MgGa2Se4 [I-4, No. 82] was studied in r2SCAN+rVV10, where its rms displacement along one axis at 0 K (Mg) equals 0.060 Å, its rms displacement along one axis at 0 K (Ga) equals 0.045 Å and its rms displacement along one axis at 0 K (Se) equals 0.045 Å.